We ran HSE06@PBE on the (010) surface of orthorhombic Ga$_{2}$AlPAs$_{2}$ in Imm2 (slab thickness = 4.0 Å) and found that its computed E$_{g}$ is 2.48 eV.
We ran DFT (PBEsol) on P substituting for O (site 1 of 2) in hexagonal BaTiO3 in P63/mmc (1 in 18) and found that its substitution energy E$_{sub}$ is 6.66 eV.
We ran DFT (PBEsol) on the (10$\bar{1}$1) surface of rhombohedral Mg$_{2}$Hf$_{2}$Pt$_{3}$ in R$\bar{3}$m (slab thickness = 7.8 Å) and found that its γ$_{surf}$ is 1.87 J m⁻².
We ran PET-MAD-S 1.6 (machine-learned potential) on monoclinic Nb$_{3}$VN$_{5}$ in Cm and found that its modulus of rigidity (Hill average) is 132.6 GPa, its E$_{Hill}$ is 332.3 GPa, its highest Γ-point phonon frequency of the simulation cell is 662.6 cm-1, its enthalpy of mixing ΔH$_{mix}$ from the I4/m end members Nb$_{4}$N$_{5}$ and V$_{4}$N$_{5}$ is 16.62 meV/atom, its ν$_{H}$ is 0.253 and its polycrystalline longitudinal sound velocity is 7.665 km/s.
We ran DFT (LDA) on orthorhombic Rb$_{3}$NbS$_{2}$Te$_{2}$ in Fmm2 and found that its formation energy is -1.04 eV atom⁻¹.
When a neutral Sb-on-Ga antisite (Sb$_{\mathrm{Ga}}$) (site 1 of 3) in monoclinic ordered In$_{0.25}$Ga$_{0.75}$Sb in Pm (32-atom host supercell) is calculated with r2SCAN+D4, the net magnetic moment of the simulation cell (spin only) is 0.000 Bohr magnetons and the largest on-site spin moment is 0.000 Bohr magnetons.
We ran hybrid DFT (HSE06) on a Sn substitutional on As (Sn$_{\mathrm{As}}$) in hexagonal Zr$_{5}$Pb$_{3}$As in P6$_{3}$/mcm (on 1 of 4 sublattice sites) and found that its substitution energy E$_{sub}$ is 1.97 eV.
We ran DFT (PBEsol) on a Ge substitutional on Sn (Ge$_{\mathrm{Sn}}$) in tetragonal Ga$_{2}$SnBi$_{2}$ in I4/mmm (on 1 of 5 sublattice sites) and found that its unit cell dimension a is 3.816 Å, its unit-cell parameter c is 17.36 Å, its average distance from the impurity site to the 8 nearest atoms is 3.118 Å and its volumetric strain based on volume per atom is -1.038 %.